{"formula": "PbS6Sn5", "sg": "C2/m, #12", "xc": "r2SCAN", "remark": "without LO-TO splitting", "top optical phonon [cm⁻¹]": 230}